Calculated properties

DFT-PBEsol gives Ge<sub>As</sub> (next to 2 Al and 2 Ga) in ordered Ga<sub>0.625</sub>Al<sub>0.375</sub>As<sub>0.25</sub>Sb<sub>0.75</sub> [Pm] (1 in 4) a calculated E<sub>LUMO</sub> − E<sub>HOMO</sub> of 0.000 eV.
DFT-PBEsol predicts that Cl<sub>S</sub> (site 5 of 5) in ordered Cd<sub>0.5</sub>Zn<sub>0.5</sub>S<sub>0.625</sub>Te<sub>0.375</sub> [P3m1] (1 in 15) has a calculated E<sub>LUMO</sub> − E<sub>HOMO</sub> of 0.000 eV.
DD-RSH-CAM gives Sb<sub>Sn</sub> in Al<sub>2</sub>SnWO<sub>8</sub> [Cm] (1 in 4) a calculated E<sub>LUMO</sub> − E<sub>HOMO</sub> of 2.806 eV, a total magnetization of the cell of 1 Bohr magnetons and a largest single-site spin moment (m<sub>max</sub>) of 0.456 Bohr magnetons.
DFT-HSE06 gives Pb<sub>Ge</sub> in Cu<sub>2</sub>CdGeSe<sub>2</sub>Te<sub>2</sub> [C2] (1 in 4) a calculated E<sub>LUMO</sub> − E<sub>HOMO</sub> of 0.447 eV.
DFT-PBEsol predicts that Cu substituting for Mg in wolframite-type MgWO4 [P2/c] (25% Cu) has a calculated E<sub>LUMO</sub> − E<sub>HOMO</sub> of 0.000 eV.
mBEEF predicts that Ta substituting for Zr (next to 6 Se) in Zr2TiS2Se4 [P3m1] (1 in 8) has a calculated E<sub>LUMO</sub> − E<sub>HOMO</sub> of 0.000 eV.
TM predicts that triclinic Pb6SbSnS8 [P1] (widely separated impurity pair) has a calculated E<sub>LUMO</sub> − E<sub>HOMO</sub> of 0.000 eV.
N12 predicts that antiperovskite Ti<sub>3</sub>InN has a calculated E<sub>LUMO</sub> − E<sub>HOMO</sub> of 0.000 eV.
DFT-PBEsol gives Si<sub>N</sub> (6-fold site) in BaHfN<sub>2</sub> [P4/nmm] (1 in 16) (remark: doubtful: the moment doesn't fit the electron count, so bands are partly filled on this k-mesh) a calculated E<sub>LUMO</sub> − E<sub>HOMO</sub> of 0.000 eV.
DD-RSH-CAM gives Lu<sub>Hf</sub> in HfS<sub>3</sub> [P2<sub>1</sub>/m] (1 in 8) a calculated E<sub>LUMO</sub> − E<sub>HOMO</sub> of 0.000 eV.
Hartree-Fock predicts that Na2UF6 [P-3] has a calculated E<sub>LUMO</sub> − E<sub>HOMO</sub> of 16.10 eV.
DFT-HSE06 gives neutral V<sub>Ge</sub> (6-fold site) in ordered Sn<sub>0.5</sub>Ge<sub>1.5</sub>SiN<sub>4</sub> [C2/m] (28-atom cell) a calculated E<sub>LUMO</sub> − E<sub>HOMO</sub> of 0.062 eV, a total magnetization of the cell of 4 Bohr magnetons and a largest single-site spin moment (m<sub>max</sub>) of 0.597 Bohr magnetons.
DD-r²SCANH gives Zr<sub>In</sub> (site 2 of 2) in InTeH [P1] (1 in 8) a calculated E<sub>LUMO</sub> − E<sub>HOMO</sub> of 1.094 eV, a total magnetization of the cell of 1 Bohr magnetons and a largest single-site spin moment (m<sub>max</sub>) of 0.472 Bohr magnetons.
DFT-PBEsol gives a neutral O vacancy (site 1 of 4) in NaNbO3 [Pmc21] (40-atom cell) a calculated E<sub>LUMO</sub> − E<sub>HOMO</sub> of 0.000 eV.
DD-r²SCANH gives neutral V<sub>O</sub> (2-fold site) in MgC<sub>2</sub>O<sub>4</sub> [P2<sub>1</sub>/c] (28-atom cell) a calculated E<sub>LUMO</sub> − E<sub>HOMO</sub> of 5.264 eV.
DFT-HSE06 predicts that Hf substituting for Cu in CuMoO4-III [P-1] (1 in 4) (remark: not the ground state) has a calculated E<sub>LUMO</sub> − E<sub>HOMO</sub> of 0.000 eV, a total magnetization of the cell of 1 Bohr magnetons and a largest single-site spin moment (m<sub>max</sub>) of 0.530 Bohr magnetons.